DFT results

| crystal | space group | case | experiment | theory | remark | result |
|---|---|---|---|---|---|---|
| FeNb₄Sc₃C₈ | R-3m | - | - | GGA-PBEsol | - | shear modulus 175 GPa; Young's modulus 424 GPa |
| Tc₂NdKO₆ | R32 | - | - | r2SCAN meta-GGA | 4f moments left out | largest atomic moment 1.46 μB; magnetisation 0.00 T; lead of parallel spins over the best other order -332 meV per magnetic atom |
| Mn₄NbP₅ | P-6m2 | double counting: fixed, bands: r2scan, kelvin: 600 | - | r²SCAN+DMFT at 600 K with a fixed double counting, paramagnetic | - | paramagnet's gap by DMFT 0.0 eV; largest instantaneous local moment along one axis by DMFT 2.76 μB |
| Sn₄Mn₈MoNb₃ | Pm-3m | - | - | r2SCAN meta-GGA | - | largest atomic moment 3.51 μB; magnetisation 0.96 T; size of the spin polarisation at Fermi level 22 % |
| MnFe3F10 | P1 | - | - | r²SCAN+U | - | largest atomic moment 4.14 μB; magnetisation 0.00 T; lead of parallel spins over the best other order -85.9 meV per magnetic atom |
| SiTeO₅ | Pnma | - | - | r²SCAN+rVV10 | - | density 4.66 g/cm³; energy above competing phases 41 meV/atom; cohesive energy 4.93 eV/atom |
| CuFeAsI | P2₁ | - | - | r²SCAN+rVV10 | - | volume 20.5 Å³ per atom |
| WCrMg₂O₆ | P1 | - | - | r²SCAN+U | - | density 6.10 g/cm³; energy above competing phases 82 meV/atom |
| Sc₃Se₃S | I4₁32 | - | - | r²SCAN+rVV10 | - | calculated band gap 0.00 eV |
| Bi₄Ba₃Cs₂ | Pnma | (100) slab | - | r²SCAN+rVV10 | - | surface energy 0.51 J/m² |
| MoFe₂O₆ | Aea2 | - | - | r²SCAN+U | - | bulk modulus 107 GPa |
| rutile MgF₂ | P4₂/mnm | - | formation enthalpy -268.4 kcal/mol (single crystal, 298.15 K, reaction calorimetry) | r²SCAN+rVV10 | - | energy of formation -3.87 eV per atom |
| Ca₃SiSe₅ | P-1 | - | - | r2SCAN meta-GGA | - | volume 28.4 Å³ per atom |
| Pd₅Mn₂₄ | C2 | - | - | r2SCAN meta-GGA | - | net moment 0.00 μB per atom |
| Cr₂TiZrGe₂ | P-62m | - | - | r2SCAN meta-GGA | - | volume 16.0 Å³ per atom |
| Sn₅Cr₃Y₂ | Ibam | - | - | r2SCAN meta-GGA | - | volume 22.9 Å³ per atom |